DFT results

Within HSE06-D3(BJ)//r²SCAN+rVV10, the etch step (*N)2(*NH)SiF + HF(g) + HF(g) → (*N)2SiF2···*NH2 + HF(g) (HF adding across the Si-N back bond (to *NH), with a second HF as the proton's relay) on β-Si₃N₄(0001) with F and NH coverages of 6.0 and 6.0 nm⁻² (1.50 nm² slab model) (remark: one edge is a state of the slab's back) is found to have a theoretical band gap of the thin slab before the reaction step, including surface states of 4.98 eV, a slab HOMO energy vs. vacuum before the reaction step of -6.93 eV, a pre-reaction lowest unoccupied energy level of the slab with respect to vacuum of -1.95 eV, a theoretical E_gap (thin slab, incl. surface states, TS) of 4.97 eV, a theoretical HOMO–LUMO gap of the thin slab after the step (including surface states, any gaseous product removed) of 5.00 eV and a slab HOMO energy vs. vacuum after reaction, with any gas-phase product removed of -7.13 eV.

The etch step (*O)3Si(CH3) + HF(g) + HF(g) → (*O)2SiF(CH3) + *OH + HF(g) (HF breaking the Si-O back bond, with a second HF as the proton's relay) on amorphous SiO₂ surface bearing 4.1 Si-CH₃ groups per square nanometer (at the silicon atom originally bound to oxygen at 1.61, 1.64 and 1.66 Å and to carbon at 1.84 Å, with the 1.66 Å bond being cleaved, 1.45 nm² slab model) was studied in HSE06-D3(BJ)//r²SCAN+rVV10 (remark: one patch of a glass that a learned potential made; one site of one small amorphous model), where its theoretical band gap of the thin slab before the reaction step, including surface states equals 6.96 eV, its slab HOMO energy vs. vacuum before the reaction step equals -7.94 eV, its pre-reaction lowest unoccupied energy level of the slab with respect to vacuum equals -0.98 eV and its theoretical E_gap (thin slab, incl. surface states, TS) equals 6.95 eV.

Within HSE06-D3(BJ)//r²SCAN+rVV10, the reaction SiHCl3(g) + H* → SiHCl2* + HCl(g) (exchange with a surface group; the two bonds swap partners) at a surface Si atom on H-covered Si(111) (1.15 nm² cell) (remark: its k-points omit Γ, so the gap may be too wide) is found to have a theoretical thin-slab band gap including surface states before the reaction of 1.68 eV, a slab HOMO energy vs. vacuum before reaction of -5.24 eV, a lowest unoccupied energy level of the starting slab with respect to vacuum of -3.56 eV, a theoretical energy gap of the thin slab including surface states at the reaction's saddle point of 1.68 eV, a theoretical HOMO–LUMO gap of the thin slab after reaction (including surface states, any gaseous by-product removed) of 1.68 eV and a slab HOMO energy vs. vacuum after reaction (any gas-phase product removed) of -5.52 eV.

The etch step (*Si)2Ge(OH)2 + H2O(g) → (*Si)Ge(OH)3 + *SiH (H2O breaking the Ge-Si back bond; once the site has reacted with 1 H2O) on H/Si₀.₅Ge₀.₅(100)-(2×1) at a coverage of one H on each dimer atom (Ge center, neighbors before reaction O (1.79 Å), O (1.80 Å), Si (2.40 Å) and Si (2.41 Å), scission of the 2.41 Å bond, 1.22 nm² cell) was studied in HSE06-D3(BJ)//r²SCAN+rVV10 (remark: its k-points omit Γ, so the gap may be too wide; one random arrangement of the alloy), where its theoretical band gap of the thin slab before the reaction step, including surface states equals 2.08 eV, its slab HOMO energy vs. vacuum before the reaction step equals -5.32 eV, its pre-reaction lowest unoccupied energy level of the slab with respect to vacuum equals -3.24 eV, its theoretical E_gap (thin slab, incl. surface states, TS) equals 1.72 eV and its theoretical gap between the highest occupied and lowest unoccupied levels of the thin slab with adsorbed products, including surface states equals 2.19 eV.